Calculations on the reaction Si-O + HBr → Si-Br + H-O of one molecule with one Si-O bond in FSG (SiOF) with 7 at.% F (modeled as Si$_{36}$F$_8$O$_{68}$) (arithmetic mean across 3 typical bonds) with r2SCAN+rVV10 (remark: this method missed its lab check on reaction energies; the glass is a bond-switching model; at some sites the attacked bond doesn't fully break) yield a reaction energy (from the free gas and the empty glass, negative if favourable) of 1.11 eV.

With r2SCAN+rVV10//rev-vdW-DF2, we obtain for the surface reaction Mo(NH)(PF$_3$)(ads) → MoN(PF$_3$)(ads) + H(ads) on the Mo/N-terminated (001) plane of β-Mo$_2$N (remark: this method puts whole depositions too far uphill; a ligand is bound by another atom than usual) a reaction energy (each species adsorbed separately) of 0.39 eV.

With rev-vdW-DF2, we obtain for the reaction MoO(acac)2* → MoO(acac)* + acac* on Mo(111) (acac: acetylacetonate) (remark: this method puts whole depositions too far uphill) a reaction energy (each species adsorbed separately) of -0.48 eV.

Calculations on the reaction Al(EtCp)I* → AlI* + (EtCp)* on Al-terminated NiAl(100) with rev-vdW-DF2 (remark: this method puts whole depositions too far uphill; an adsorbate's ring lies on the surface, and has nearly left its metal) yield a reaction energy (each species adsorbed separately) of -0.92 eV.

Calculations on the reaction AlCpCl* → Al(Cp)* + Cl* on Al/Ru-terminated RuAl(110) with RPBE//rev-vdW-DF2 (remark: this method puts whole depositions too far uphill; an adsorbate's ring lies on the surface, and has nearly left its metal) yield a reaction energy (each species adsorbed separately) of 0.67 eV.

With r2SCAN on r2SCAN+rVV10 geometries, we obtain for the reaction Zn-O + NH3 → Zn-NH2 + H-O of one molecule with one Zn-O bond in amorphous phase of InGaZnO$_4$ (arithmetic mean across 3 typical bonds) (remark: the same calculation in r2SCAN+rVV10 missed its lab check on reaction energies; a learned potential made the glass; the search is unsure in glasses with a metal; at some sites the attacked bond doesn't fully break) a reaction energy (from the free gas and the empty glass, negative if favourable) of 1.72 eV.

With PBE0-D3(BJ) on r2SCAN+rVV10 geometries, we obtain for the reaction Al-O + HCl → Al-Cl + H-O of one molecule with one Al-O bond in amorphous HfAl2O5 (mean over 3 typical bonds) (remark: the same calculation in r2SCAN+rVV10 missed its lab check on reaction energies; a learned potential made the glass; the search is unsure in glasses with a metal; many such bonds gave no path; at some sites the attacked bond doesn't fully break; at some sites it includes a lasting rearrangement of the glass) a reaction energy (from the free gas and the empty glass, negative if favourable) of 1.72 eV.

Calculations on NH$_3$* → NH$_2$* + H* on Al/Cu-terminated θ-CuAl$_2$(101) with rev-vdW-DF2 (remark: not checked against measurements) yield a reaction energy (each species adsorbed separately) of -0.33 eV.

With HSE06-D3(BJ)//r2SCAN+rVV10, we obtain for the reaction Bi (adatom) + P (top layer) → Bi (top layer) + P (adatom) (an adatom's exchange into the top layer) on bare InP(110) surface (A = 1.47 nm² per surface cell) (remark: not checked against measurements) a reaction energy of 0.81 eV and a reaction energy (to the product, at the best site found) of 0.56 eV.

With rev-vdW-DF2 on r2SCAN+rVV10 geometries, we obtain for the reaction Si-N + HCl → Si-Cl + H-N of one molecule with one Si-N bond in amorphous hydrogenated silicon-rich nitride (SiN:H) with 13 atomic percent hydrogen (simulation cell Si$_{52}$N$_{56}$H$_{16}$) (attack at Si bearing 1 H and 3 N, one 1.75 Å bond chosen as representative, leaving N attached to 3 Si with its other bonds 108° and 133° from it) (remark: the same calculation in r2SCAN+rVV10 missed its lab check on reaction energies; the glass is a bond-switching model) a reaction energy (from the free gas and the empty glass, negative if favourable) of 0.19 eV.

With rev-vdW-DF2, we obtain for the surface step SiClN(C(CH$_3$)(NCH$_3$))(CH$_3$)* → SiN(C(CH$_3$)(NCH$_3$))(CH$_3$)* + Cl* on the Ni/Si-terminated NiSi(010) surface (axes b < a < c) (remark: not checked against measurements) a reaction energy (each species adsorbed separately) of -0.12 eV.

Calculations on the reaction B-C + HBr → B-Br + H-C of one molecule with one B-C bond in non-crystalline SiBCN with 8 atom % H (represented by Si$_{28}$B$_{24}$N$_{54}$C$_8$H$_{10}$) (one representative reaction site, r(B–C) = 1.55 Å, first shell of attacked B: 2 N + 1 C, of leaving C: 2 B + 2 Si, at 99°, 111° and 118° from the C–B bond) with r2SCAN+rVV10 (remark: this method missed its lab check on reaction energies; the glass is a bond-switching model; this glass's gap and easiest reactions may be those of defects; the molecule splits at another bond first) yield a reaction energy (from the free gas and the empty glass, negative if favourable) of 0.83 eV.

Calculations on the elementary step RhCl(CO)* → RhCl* + CO* on Rh(211) in the presence of 5.6 preadsorbed CO per nm² (in-plane cell area 1.07 nm²) with optB88-vdW//rev-vdW-DF2 (remark: this method puts whole depositions too far uphill; an adsorbed state may be short-lived) yield a reaction energy (each species adsorbed separately) of -0.03 eV.

Calculations on the C$_2$H$_2$* → 2 CH* step on the Al/Co-terminated CoAl(110) surface at a precoverage of 4.4 CO per nm² (in-plane cell area 0.91 nm²) with rev-vdW-DF2 (remark: not checked against measurements) yield a reaction energy (each species adsorbed separately) of 0.70 eV.

Calculations on the etch step (*P)2(*PF)GaF → the surface without it + GaF(g) (GaF leaving; once the site has reacted with 1 F2) on bare GaP(110) (1.25 nm² cell) with HSE06-D3(BJ)//r2SCAN+rVV10 (remark: not checked against measurements; it's only for a move to another site) yield a reaction energy (to the adsorbed products, before desorption) of 2.01 eV.

With RPBE//rev-vdW-DF2, we obtain for Al(CH$_3$)Cl$_2$(ads) → Al(CH$_3$)Cl(ads) + Cl(ads) on Al-terminated D023-ZrAl$_3$(110) (remark: this method puts whole depositions too far uphill) a reaction energy (each species adsorbed separately) of -0.07 eV.

Calculations on the reaction O-H* + NbCl5 → O-NbCl4* + HCl (first ligand exchange) on hydroxylated monoclinic HfO2(-111), with 2.3 terminal OH and 2.3 bridging OH per nm² (1.31 nm² cell) with RPBE//r2SCAN+rVV10 (remark: not checked against measurements) yield a reaction energy (from the separated reactants to the separated products, at the best site found) of -0.52 eV.

Calculations on the reaction Al(Me-amd)(CH3)2* → Al(CH3)2* + Me-amd* on Co(0001) (Me-amd: N,N'-dimethylacetamidinate) with r2SCAN+rVV10//rev-vdW-DF2 (remark: this method puts whole depositions too far uphill) yield a reaction energy (each species adsorbed separately) of 0.24 eV.

With RPBE//rev-vdW-DF2, we obtain for the reaction Al(N(CH3)2)3Cl* → Al(N(CH3)2)2Cl* + N(CH3)2* on Al/Cu-terminated η2-CuAl(001) (axes b < c < a) (remark: this method puts whole depositions too far uphill) a reaction energy (each species adsorbed separately) of -0.50 eV.

With optB88-vdW//rev-vdW-DF2, we obtain for the reaction NiCl$_2$* + Al* → AlCl* + NiCl* on Al-terminated Ni$_2$Al$_3$(10$\bar{1}$1) (remark: this method puts whole depositions too far uphill) a reaction energy (each species adsorbed separately) of 0.07 eV.

With HSE06-D3(BJ)//r2SCAN+rVV10, we obtain for the reaction SnCl3* → SnCl2* + Cl* (decomposition of an adsorbed fragment; the group's Cl moves to a surface Si atom that is three or more bonds from its site, and its Sn atom bonds to a surface Si atom that is three or more bonds from its site) at neighbouring atoms of two dimers in one row (Si-SnCl3 and Si-Cl) on otherwise clean 2×1-reconstructed Si(001) surface (in-plane supercell area of 2.36 nm²) (remark: not checked against measurements; a state with two lone dangling bonds may have a lower, spin-polarized form; the surface rearranged as it relaxed) a reaction energy of 0.00 eV.

With rev-vdW-DF2, we obtain for the reaction Hf(N(CH3)2)2(NH3)(Cp)* → Hf(N(CH3)2)(NH3)(Cp)* + N(CH3)2* on Hf/N-terminated HfN(100) (remark: this method puts whole depositions too far uphill) a reaction energy (each species adsorbed separately) of 0.12 eV.

Calculations on *SiH$_2$Br → *SiH$_2$ + *Br on Mo$_5$Si$_3$(110) (Si-terminated) with r2SCAN+rVV10//rev-vdW-DF2 (remark: not checked against measurements) yield a reaction energy (each species adsorbed separately) of -0.24 eV.

With rev-vdW-DF2, we obtain for the reaction CC(O)CO* → CC(C)O* + O* on Ir(100) (remark: not checked against measurements) a reaction energy (each species adsorbed separately) of 0.37 eV.

Calculations on the surface reaction SiF$_3$_ads → SiF$_2$_ads + F_ads on Ti$_5$Si$_3$(0001), Si/Ti termination with r2SCAN+rVV10//rev-vdW-DF2 (remark: not checked against measurements; run without spin, with rev-vdW-DF2's change with spin added; the program warned about an electronic state) yield a reaction energy (each species adsorbed separately) of -0.85 eV.

With r2SCAN+rVV10, we obtain for the reaction Si-O + CH3OH → Si-OCH3 + H-O of one molecule with one Si-O bond in amorphous SiO2 with one OH group to six Si (modelled as Si36O75H6) (at one 1.62 Å bond picked as typical, with the attacked Si bonded to 4 O, and the leaving O to 2 Si at an angle of 128° to the bond) (remark: this method missed its lab check on reaction energies; the glass is a bond-switching model) a reaction energy (from the free gas and the empty glass, negative if favourable) of 0.56 eV.

Calculations on the ALD surface step CH$_3$CH$_2$OH* + Cl* → CH$_3$CH$_2$O* + HCl* on Ru(0001) with 5.9 nm⁻² of preadsorbed Cl (in-plane cell area 1.02 nm²) with r2SCAN+rVV10//rev-vdW-DF2 (remark: not checked against measurements) yield a reaction energy (each species adsorbed separately) of 1.04 eV.

With rev-vdW-DF2 on r2SCAN+rVV10 geometries, we obtain for the reaction Zn-O + H2 → Zn-H + H-O of one molecule with one Zn-O bond in amorphous phase of ZnSnO$_3$ (at one 1.88 Å bond selected for low product energy, attacked Zn coordinated by 4 O, leaving O by 3 Zn, Zn–O–Zn angles of 97° and 101° to the breaking bond) (remark: the same calculation in r2SCAN+rVV10 missed its lab check on reaction energies; a learned potential made the glass; other bonds change too; the search is unsure in glasses with a metal; reducing the cations instead may be far more favourable; the molecule falls apart with no barrier) a reaction energy (from the free gas and the empty glass, negative if favourable) of 0.38 eV.

Calculations on H$_2$* → 2 H* on Al/Ir-terminated IrAl(110) at 8.8 CH$_3$ nm⁻² precoverage (in-plane cell area 1.02 nm²) with r2SCAN+rVV10//rev-vdW-DF2 (remark: not checked against measurements) yield a reaction energy (each species adsorbed separately) of -1.05 eV.

With rev-vdW-DF2//r2SCAN+rVV10, we obtain for the etch step (*Ge)(*GeH)2GeBr + Br2(g) → (*Ge)(*GeH)GeBr2 + *GeHBr (Br2 breaking the Ge-Ge chain bond) on Ge(110) with one H on each top Ge atom (surface area of 1.36 nm² per cell) (remark: not checked against measurements; a ligand bridges two atoms, which the equation doesn't show; other bonds change too) a reaction energy (from the separated reactants to the product) of -0.14 eV.

With r2SCAN+rVV10, we obtain for the reaction O-H* + O-Sn(iPr)(NMe2)2* → (O)2Sn(iPr)(NMe2)* + HNMe2 (later ligand exchange; following O-H* + Sn(iPr)(NMe2)3 → O-Sn(iPr)(NMe2)2* + HNMe2; the grafted Sn is bonded to one O of the surface) on a-SiO$_2$ (4.1 OH/nm²) (in-plane supercell area of 1.45 nm²) (remark: not checked against measurements; one patch of a glass that a learned potential made) a reaction energy (to the separated products, at the best site found) of 0.33 eV.

Calculations on decomposition of Hf(CH$_3$NCH$_2$)* to Hf* + CH$_3$NCH$_2$* on Si-terminated HfSi(210), axes b < c < a with r2SCAN+rVV10//rev-vdW-DF2 (remark: this method puts whole depositions too far uphill) yield a reaction energy (each species adsorbed separately) of 1.30 eV.